First-principles data

When palladium at the coincidence-site-lattice interface between copper (111) and tantalum-terminated rock-salt TaN(111) (most stable site, one solute atom per 0.72 nm², matched at 13:9 surface cells, rotated by 13.9°, TaN strained by -2.3% and -2.3%) is calculated with r²SCAN (remark: an idealized interface, with no sites tried inside the TaN; the partner has distorted), the shortest Pd-Cu distance from the solute is 2.48 Å, the shortest Pd-Ta distance from the solute is 2.67 Å, the Bader charge of the Pd solute is -0.73 e and the Voronoi volume of the Pd solute is 13.2 Å³.